Crystal	Theory	Minimum Rh-Rh distance [Å]
CSL Σ=3 asymmetric tilt boundary in fcc Rh, with (7 7 1̄1) of one grain facing (5̄ 5̄ 13) of the other and a common [11̄0] tilt axis	r2SCAN	2.56